DFT results

[r2SCAN meta-GGA] PtNb₂Ta₅ (C2/m): real part of the dielectric function at 633 nm = -9.0, ε″(633 nm) = 25
[r2SCAN meta-GGA] Sn₄Au₂Na₃ (C2/m): real part of the dielectric function at 633 nm = 15, ε″(633 nm) = 22
[r2SCAN meta-GGA] Ca2PdSn6 (Amm2): real part of the dielectric function at 633 nm = -4.0, ε″(633 nm) = 19
[r2SCAN meta-GGA] Ba2Zn5Si3 (P4mm): real part of the dielectric function at 633 nm = 7.8, ε″(633 nm) = 21
[r2SCAN+rVV10] Zr₂PS₂ (R3̄m): real part of the dielectric function at 633 nm = -0.14, ε″(633 nm) = 8.0
[r2SCAN meta-GGA] BaMgGe2 (Pnma): real part of the dielectric function at 633 nm = 12, ε″(633 nm) = 12
[r2SCAN meta-GGA] YNiIr2Al4 (R-3m): real part of the dielectric function at 633 nm = -0.99, ε″(633 nm) = 14
[r2SCAN meta-GGA] W3Ni2N (P4132): real part of the dielectric function at 633 nm = 8.3, ε″(633 nm) = 33
[r2SCAN meta-GGA] In₂Zn₂Ag (P4/mbm): real part of the dielectric function at 633 nm = -33, ε″(633 nm) = 19
[r2SCAN meta-GGA] Cu₉Ni₂La (I4₁/amd): real part of the dielectric function at 633 nm = -8.5, ε″(633 nm) = 20
[r2SCAN+rVV10] Ge₄Te₂SeS (Fmm2): real part of the dielectric function at 633 nm = 1.4, ε″(633 nm) = 43
[r2SCAN meta-GGA] TbNiGa (Pnma): real part of the dielectric function at 633 nm = -1.4, ε″(633 nm) = 20
[r2SCAN meta-GGA] Ga₂ZnPtLa (Imm2): real part of the dielectric function at 633 nm = -10, ε″(633 nm) = 17
[r2SCAN meta-GGA] W2NiRh (Pmm2): real part of the dielectric function at 633 nm = 2.6, ε″(633 nm) = 26
[r2SCAN meta-GGA] Sn₄RuLa₂ (Amm2): real part of the dielectric function at 633 nm = 3.0, ε″(633 nm) = 19
[r2SCAN meta-GGA] Ca2Zn5Ge (Cmcm): real part of the dielectric function at 633 nm = -3.1, ε″(633 nm) = 17